amorphous multicomponent oxide with In, Ga and Zn cations in a mole ratio of 4:1:1, O atom (bonded to 4 In; 2.79 Å from the defect) at an O vacancy (charge +2; the missing O was bonded to 2 In and 1 Ga; nearest metals In at 2.5 Å, Ga at 2.6 Å, In at 2.6 Å, In at 3.2 Å and In at 3.5 Å) by DFT (r2SCAN) (remark: such values missed their lab check; a learned potential made the glass) => quadrupole coupling C_Q of ¹⁷O -2.37 MHz, field-gradient asymmetry η 0.81
fragmentation of adsorbed Ni(CH2CHCH2)(CH2CHCH) into Ni(CH2CHCH2) and CH2CHCH adspecies on Al-terminated NiAl(100) by harmonic transition-state theory on r2SCAN+rVV10//rev-vdW-DF2 (remark: the same calculation in rev-vdW-DF2 missed its lab check on barriers) => log10 of the forward rate constant in s⁻¹ (200 °C) 4.5, log10 of the forward rate constant in s⁻¹ (300 °C) 6.1, log10 of the forward rate constant in s⁻¹ (400 °C) 7.2, log10 of the backward rate constant in s⁻¹ (300 °C, per site at unit coverages) 3.5
α-germanium, (C_Ge–Si_Ge) defect complex, at the measured lattice, charge 0, C3v symmetry, local vibrational mode: the 4th highest of 4 by DFT (r2SCAN) => share of the mode's kinetic energy (on the defect's Si) 0.60, share of the mode's kinetic energy (on the defect's C) 0.09, share of the mode's kinetic energy (on a Ge 2.47 Å from the defect's Si, the highest in share of 3 such) 0.05, share of the mode's kinetic energy (on a Ge 2.47 Å from the defect's Si, the 2nd highest in share of 3 such) 0.05, share of the mode's kinetic energy (on a Ge 2.47 Å from the defect's Si, the 3rd highest in share of 3 such) 0.05, share of the mode's kinetic energy (on a Ge 2.13 Å from the defect's C, the higher in share of 2 such) 0.03
TS1 structure for attack of HCl on AlCl2(H2O)-AsH2 (a molecular model of AlAs) leading to Al–As cleavage in water, 3 further explicit waters, etchant at 1 mol/L, its parts already together, a path on which the metal first binds the new group; at this point: H transfer by B3LYP-D4/C-PCM => Al-As distance (bond to the leaving group) 2.449 Å, magnitude of the imaginary frequency 1072 cm-1